Simulation summary

| formula | symmetry | method | density [g/cm³] | energy above competing phases [meV/atom] | cohesive energy [eV/atom] |
|---|---|---|---|---|---|
| tetragonal BeInAlTe₄ | I4̄ | r²SCAN+rVV10 | 5.17 | -4 | 3.36 |